Simulation summary

trigonal ordered ZrW<sub>0.5</sub>Mo<sub>1.5</sub>N<sub>3</sub> (#156), -1% biaxial strain parallel to (11-20)
functional: PET-OMat-S (machine-learned potential)
volume: 11 Å³ per atom